Calculated properties

[PBEsol] grain boundary diffusion of N along the Σ3(111)[1-10] symmetric tilt boundary of fcc Cu (remark: the same calculation in r2SCAN missed its lab check): segregation energy referenced to the solute's lowest-energy site in bulk Cu (negative values favor segregation) = -0.09 eV